Pd₄Ag₃AuZn₂ [Amm2, #38] / DFT (r2SCAN) / average volume per atom 15 Å³ per atom
NaSrPb₃B₃N₆ [R-3m, #166] / hybrid DFT (HSE06) / average volume per atom 15 Å³ per atom